| formula | space group | method | remark | harmonic average of the effective mass of holes over crystal directions [m_e] |
|---|---|---|---|---|
| Cs2AuCuSe2 | C2/m | GGA-PBEsol | doubtful | 0.379 |
| FrAgSnCl6 | P312 | HSE06 | doubtful | 6.568 |
| MnNaKH6 | F-43m | vdW-DF-cx+SOC | doubtful | 1.663 |
| Ga5P2AsSb2 | Imm2 | r²SCAN+rVV10 | - | 0.126 |